Computed values

Formula & Space group & System & Functional & Remark & Result \\
\hline
am-InGaZnO₄ & - & O atom (neighbours Ga at 1.80 Å (which has 4 O), Zn at 1.99 Å (4 O), Zn at 2.04 Å (5 O)), defect-free, quenched sample 1, rearranged to a lower form, 1 eV broadening, energy scale calibrated to ZnO's measured peak & LAK with a full core hole on r²SCAN geometries & such values missed their lab check; a learned potential made the glass & leading-edge position of the O K-edge XAS at σ_abs = 0.25 Mb 531.57 eV; centre of gravity of the oxygen K-edge X-ray absorption spectrum over 528–548 eV 538.57 eV; location of the 1st of 2 maxima in the O K-edge absorption cross-section 536.3 eV; O K-edge XAS peak position (peak 2 of 2) 538.1 eV \\
Pd₂Si & P-62m & freestanding (11-20) thin film (t = 0.65 nm), 10 atomic layers, unlike faces with the top one Pd-terminated and cut 0.44 Å above the next Pd layer, 300 K, current along [0001] & r2SCAN meta-GGA & not checked against measurements & ballistic conductance per unit width 4.57 G₀/nm; area-specific ballistic conductance G_bal/A 0.546 ×10¹⁵ S/m²; conductance per unit cross section relative to bulk in the ballistic limit 1.16; CRTA conductivity divided by the bulk value at identical τ 0.881 \\
zinc blende InP & - & indium vacancy defect (VIn), charge 0, spin 1/2, about Cs symmetry, nucleus: In with 4 P at 2.56 to 2.57 Å, 4.36 Å from the atom with the most spin, mean of 2 alike & HSE06 hybrid DFT & a lower, rearranged state exists; the state is in doubt & Voronoi atomic spin population ρ 0.021 electrons; site-projected net spin of s character (PAW sphere) 0.008 electrons; net p-electron spin within the atom's projector augmented-wave sphere 0.010 electrons; Nd↑ − Nd↓ in the atom's PAW sphere 0.003 electrons \\
gas-phase dissociation RuMeCl⁻ → RuCl + CH3⁻ & - & - & ωB97M-V//ωB97X-D3(BJ) & not checked against measurements & ΔE of dissociation at 0 K 4.20 eV \\
perovskite BaSnO3 & - & (001) film at +2% biaxial strain, space group P4/mmm & r²SCAN+rVV10 & not checked against measurements & fraction of O character at the top of the valence band 0.99; fractional contribution of tin to the conduction band edge 0.71; fractional contribution of oxygen to the conduction band edge 0.29 \\
monoclinic ZrO₂ & - & zirconium-site copper (CuZr), charge -2, spin 1/2, about C1 symmetry, nucleus: Cu with 4 O at 1.91 to 2.10 Å, part of the defect and with the most spin & r²SCAN on HSE06 geometries & not checked against measurements & e²Qq/h for ⁶³Cu 55.3 MHz \\
CH₃CH₂CH₂ adsorbed on the Al/Ir-terminated IrAl(110) surface & - & - & rev-vdW-DF2 & - & Bader charge on the adsorbate (net) -0.15 e; ΔΦ_ads at an area of 1.02 nm² per adsorbate -0.46 eV; highest adsorbate normal-mode frequency (harmonic approximation) 3012 cm⁻¹ \\
gas-phase oxygen transfer MoCp2 + N2O → MoOCp2 + N2 & - & - & r²SCAN-D4//ωB97X-D3(BJ) & the same calculation in ωB97M-V missed its lab check on transition metals' reaction enthalpies & H(products) − H(reactants) at 298 K -328.4 kJ/mol \\
Pd₂MgCa₂ & Immm & - & r2SCAN meta-GGA & not checked against measurements & squared Drude plasma frequency (ħω_p)² along a 30.1 eV²; squared Drude plasma frequency (ħω_p)² along b 27.6 eV²; square of the intraband plasma energy along the c axis 21.2 eV² \\
unsupported (-111) nanosheet comprising 5 cationic layers of m-HfO₂ (P21/c) & - & with 1 HF taken up on each face per 44 Å² cell & r²SCAN+rVV10 & not checked against measurements; sensitive to the arrangement of H & avg. bond length of OH bound to 2 cations (higher-E_vac face) 2.15 angstrom; mean net charge per OH from Bader analysis (bound to 2 cations, higher-vacuum-level face) -0.66 e \\
the reaction MoF5(g) + 5/2 chd(g) → Mo(s) + 5/2 C6H6(g) + 5 HF(g) & - & chd: 1,3-cyclohexadiene & rev-vdW-DF2 & this method missed its lab check, putting depositions too far uphill & reaction energy without zero-point or thermal corrections 0.15 eV; Gibbs free energy of reaction at 200 °C and 1 bar partial pressure of each gas -2.32 eV; Gibbs free energy of reaction at 300 °C and 1 bar partial pressure of each gas -2.80 eV; Gibbs free energy of reaction at 400 °C and 1 bar partial pressure of each gas -3.29 eV \\
elementary step CH₂CC* + O* → CHCC* + OH* on W(110) & - & - & harmonic transition-state theory on optB88-vdW//rev-vdW-DF2 & the same calculation in rev-vdW-DF2 missed its lab check on barriers & log10 k_fwd (s⁻¹ per site, unit coverages) at 200 °C -4.7; log10 k_fwd (s⁻¹ per site, unit coverages) at 300 °C -1.6; log10 k_fwd (s⁻¹ per site, unit coverages) at 400 °C 0.5; log10 of the reverse rate constant in s⁻¹ at 300 °C, per site at unit coverages 7.7 \\
intermediate of the gas-phase reaction Si(OCH3)3(CH2CH2CH3) + Si(NH2)4 → Si(NH2)(OCH3)2(CH2CH2CH3) + Si(NH2)3(OCH3) & - & singlet, with both the old and the new bonds; second reactant: a molecular model of an amino group; surface modeled: silicon nitride & PBE0-D3(BJ)//ωB97X-D3(BJ) & not checked against measurements & 298 K enthalpy referenced to the isolated reactants 41.6 kJ/mol \\
C2H4 adsorbed on amorphous SiO2 with 4.1 OH per nm² & - & coverage 0.69 per nm², reacted: 1 of its C on 1 Si, 1 of its C on 1 O, inserted into a surface bond, and in the surface 1 Si-O bond opened & r²SCAN+rVV10 & this method missed its lab check; one small patch, and a learned potential made the glass; the surface is metastable, as it has a lower form; other products may be lower & energy change on reactive adsorption of the gas-phase molecule (negative if exothermic) -0.50 eV \\
HCOO on CO/Rh(111) at a precoverage of 9.9 CO/nm² & - & 1.01 nm² cell & rev-vdW-DF2 & - & minimum adsorbate–surface O–Rh distance 2.08 angstrom; max. O-C bond length (adsorbate) 1.27 angstrom; length of the C–H bond in the adsorbed state 1.10 angstrom \\
intermediate in the aqueous cleavage of the Si-Si bond of SiH2(OH)-SiH2PH2 (a cluster model of phosphorus-doped silicon) by HF & - & 3 further explicit waters, etchant at 1 mol/L, associative path; at this point: adduct & B3LYP-D4/C-PCM & - & internuclear distance of the scissile Si–Si bond to the leaving group 2.356 angstrom; new Si–F bond length 1.814 angstrom; angle θ between the newly formed bond and the bond to the leaving group (LG) 91 ° \\
the gas-phase ligand exchange Rh(hfac)(CO)2 + Al(CH3)3 → Rh(CH3)(CO)2 + Al(hfac)(CH3)2 & - & hfac: hexafluoroacetylacetonate & ωB97X-D3(BJ) & - & r(Rh–O) of the reacting bond in the first reactant 2.05 angstrom; MBO of the reacting Rh–O bond in reactant 1 0.74; Hirshfeld charge of Rh in the first reactant 0.25 e; reacting Al-C bond distance in reactant 2 1.96 angstrom; Mayer bond index for the Al-C bond that reacts in the second reactant 1.05; Hirshfeld charge at the Al center of the second reactant 0.59 e \\
the gas-phase dissociation NEt3 → CH3CHN(CH2CH3)2 + H & - & parent molecule: triethylamine & r²SCAN-D4//ωB97X-D3(BJ) & not checked against measurements & energy required to break the bond at T = 0 K 3.57 eV \\
regular network Zn-O bond near the interface of a-InGaZn₄O₇ with an a-Al₂O₃ overlayer & - & 0.2 Å into the amorphous Al2O3 from interface 1, total charge 0, reaction: among the atoms of Zn-O + HF, a step that breaks Zn-O, O-H, O-Al, Al-O, Al-O, Al-O, Al-O and F-H and forms Ga-O, O-Al, O-Al, O-Al, Al-O, Al-F, Al-O, Al-O, Al-O, Al-F, Al-O and O-H & r²SCAN+rVV10 & one path at one site in one model; a more direct path may be much lower; an end point may not be fully relaxed; more than one step, with one saddle converged; the products have a lower arrangement; not checked against measurements & reverse activation energy 0.74 eV \\
AlB2-type YB₂ & P6/mmm & r2SCAN structure & r²SCAN + spin-orbit coupling + Boltzmann transport with a constant mean free path & not checked against measurements & orbital magnetoresistance with the field perpendicular to the current (three-axis average, field × mean free path = 100 T nm) 0.31 %; orbital magnetoresistance with the field perpendicular to the current (three-axis average, field × mean free path = 1000 T nm) 19 %; ordinary (orbital) longitudinal magnetoresistance averaged over three axes at a field–mean-free-path product of 100 T nm 0.095 %; ordinary (orbital) longitudinal magnetoresistance averaged over three axes at a field–mean-free-path product of 1000 T nm 6.3 % \\
AlN (wurtzite), Li content 4.17% and P content 4.17% of cation sites & - & stress-free, one quasi-random Al44Li2P2N48 cell & r²SCAN+rVV10 & - & effective coordination number of Al 3.9; d_mean(Al), bond length 1.883 angstrom; effective coordination number of Li 3.9; d_mean(Li), bond length 2.022 angstrom; effective coordination number of P 4.0; d_mean(P), bond length 1.685 angstrom \\
pseudomorphic Al film on Pd(111) & - & 2 monolayers & r²SCAN+rVV10 & the program warned about an electronic state; the slab's magnetism may be an artefact & work function (WF) 4.05 eV; closest film–substrate contact to Pd, first film layer 2.52 angstrom; QTAIM (Bader) charge per atom of the first layer 1.08 e; magnitude of the topmost atomic layer's Hirshfeld magnetic moment per atom (spin only) 0.01 Bohr magnetons \\
beta-Si₃N₄ & - & tantalum in an interstitial position (Taᵢ), charge +1, spin 1, about S6 symmetry & HSE06 hybrid DFT & - & net unpaired spin on all nitrogen atoms combined 0.37 electrons; net unpaired spin on all silicon atoms combined 0.15 electrons; net unpaired spin on all tantalum atoms combined 1.48 electrons \\
an adlayer of CH on Ni(111) & - & 0.85 nm² cell & rev-vdW-DF2 & not checked against measurements & average formation energy per adsorbate at a coverage of 1.2 nm⁻², relative to gas-phase CH₄ and H₂ 1.00 eV; average formation energy per adsorbate at a coverage of 4.7 nm⁻², relative to gas-phase CH₄ and H₂ 0.98 eV; average formation energy per adsorbate at a coverage of 7.1 nm⁻², relative to gas-phase CH₄ and H₂ 1.05 eV; average formation energy per adsorbate at a coverage of 9.4 nm⁻², relative to gas-phase CH₄ and H₂ 1.12 eV; average formation energy per adsorbate at a coverage of 10.6 nm⁻², relative to gas-phase CH₄ and H₂ 1.22 eV; average formation energy per adsorbate at a coverage of 11.8 nm⁻², relative to gas-phase CH₄ and H₂ 1.31 eV \\